Formula & Symmetry & Method & Remark & Result \\
\hline
TaRh2In intermetallic & Fm-3m & OFR2 & - & calculated band gap 0.00 eV \\
MgOCl & C2/m & rVV10 & without LO-TO splitting & top optical phonon 876 cm-1 \\
potassium aluminum hydride (K2AlH5) & P4/mmm & HLE16 & - & mean electronic relative permittivity 2.505; long-wavelength refractive index (mean over directions) 1.583; birefringence (extraordinary less ordinary index) 0.120 \\
ordered HgS0.25Te0.75 & Amm2 & Stillinger-Weber (force field) & - & bulk modulus 47 GPa \\
cesium hydrosulfide & R3m & SevenNet-0 (machine-learned potential) & doubtful: it relaxed to a cell whose proportions differ from the given one's by over 8% & volume 31.0 Å³/atom \\
Sc2CoPt3Ag2 intermetallic & Fmmm & r2SCAN meta-GGA & - & net moment 0.13 μB/atom \\
hafnium tungsten vanadium nitride (HfWVN3) & Imm2 & PET-OMat-S (machine-learned potential) & - & lowest optical phonon at the zone centre (negative if imaginary) -91.87 cm⁻¹ \\
BaCa2Zn2 intermetallic & Cmmm & DFT (PBEsol) & - & volume 31.8 Å³/atom \\